[r²SCAN] Hf4CN2 (I4/mmm), (100) surface, 8.9 Å film: calculated bandgap energy = 0.00 eV
[vdW-DF-C09] (010)-oriented monoclinic Al2NiZnZr2 surface (C2/m), 7.6 Å slab: calculated bandgap energy = 0.00 eV